Simulation summary

Si$_6$VW$_2$ in I4/mmm, (110) surface, 6.7 Å thick film | PET-MAD-S 1.6 (machine-learned potential) | surface energy 2.37 J/m2
AsAuSn in P3m1, (11-20) surface, 5.9 Å thick film | DFT (r2SCAN) | surface energy 0.58 J/m2
La$_4$PdRh in P4/mcc, (101) surface, 9.5 Å thick film | HSEsol (remark: doubtful: it includes the strain energy of another functional's geometry) | surface energy 0.79 J/m2
Pd$_3$Ta in Pmmn, (100) surface, 11.3 Å thick film | hybrid DFT (HSE06) (remark: doubtful: it includes the strain energy of another functional's geometry) | surface energy 1.85 J/m2
AuCu$_3$Pd$_2$ in P4/mmm, (110) surface, 8.6 Å thick film | SOGGA (remark: doubtful: it includes the strain energy of another functional's geometry) | surface energy 1.69 J/m2
RbAu2AsS4 in I222, (100) surface, 9.3 Å film | DFT (r2SCAN) | surface energy 0.30 J/m2
β-lithium aluminium hydride, (001) surface, 13.0 Å thick film | PBEsol+D3(BJ) (remark: doubtful: it includes the strain energy of another functional's geometry) | surface energy 0.45 J/m2
LaIrSn3 in I4mm, (100) surface, 7.1 Å film | r2SCAN+SOC | surface energy 0.84 J/m2
HfS in I41md, (110) surface, 11.9 Å film | hybrid DFT (HSE06) (remark: doubtful: it includes the strain energy of another functional's geometry) | surface energy 1.74 J/m2
CoHfNiZr in Amm2, (110) surface, 5.0 Å thick film | DFT (r2SCAN) | surface energy 1.88 J/m2
Mg3S2Se in Immm, (100) surface, 5.6 Å film | hybrid DFT (HSE06) | surface energy 1.04 J/m2
Pd$_5$Sc$_4$Y in P4/mmm, (110) surface, 4.7 Å thick film | HISS (remark: doubtful: it includes the strain energy of another functional's geometry) | surface energy 1.17 J/m2
Ca3Ni2Ga4 in C2/m, (010) surface, 4.3 Å film | DFT (r2SCAN) | surface energy 0.98 J/m2
GaHf$_4$InN$_2$ in P-6m2, (11-20) surface, 8.0 Å thick film | DFT-PBEsol | surface energy 2.10 J/m2
Al$_3$As$_3$InSb in Cm, (010) surface, 8.3 Å thick film | PET-MAD-S 1.6+D3(BJ) (machine-learned potential) | surface energy 0.81 J/m2
AgPt$_3$ in R-3m, (11-20) surface, 6.9 Å thick film | PET-OMat-S (machine-learned potential) | surface energy 1.61 J/m2
AuPd$_2$Zr in I4/mmm, (100) surface, 4.0 Å thick film | SCAN+rVV10 (remark: doubtful: it includes the strain energy of another functional's geometry) | surface energy 2.20 J/m2
Hg$_3$Te$_5$Zn$_2$ in I-4m2, (100) surface, 6.7 Å thick film | hybrid DFT (HSE06) | surface energy 0.20 J/m2
Mo$_4$Rh$_5$Zn in P4/mmm, (101) surface, 8.1 Å thick film | DFT-PBEsol | surface energy 3.01 J/m2
InMgPt$_2$ in I4/mmm, (100) surface, 10.4 Å thick film | PET-OMat-S (machine-learned potential) | surface energy 1.02 J/m2
WMo2O6 in P42/mnm, (100) surface, 9.8 Å film | GAM (remark: doubtful: it includes the strain energy of another functional's geometry) | surface energy 1.03 J/m2
Ge$_2$TaZr$_2$ in P4/mbm, (100) surface, 10.4 Å thick film | PET-OMAD-S (machine-learned potential) | surface energy 2.32 J/m2
Al$_3$FeSi$_2$Zr$_3$ in P-62m, (10-10) surface, 11.4 Å thick film | DFT (r2SCAN) | surface energy 1.56 J/m2
Bi$_2$Pd$_5$Sr in Immm, (001) surface, 5.7 Å thick film | optB86b-vdW (remark: doubtful: it includes the strain energy of another functional's geometry) | surface energy 1.11 J/m2